ZnI2 (P42/nmc): theory against experiment

Lattice constant a
- calculated, r²SCAN+D3(BJ): 4.152 Å
- measured: 4.338 Å (HgI2 type (C13), tetragonal, 298 K)

Lattice constant c
- calculated, r²SCAN+D3(BJ): 12.56 Å
- measured: 11.788 Å (HgI2 type (C13), tetragonal, 298 K)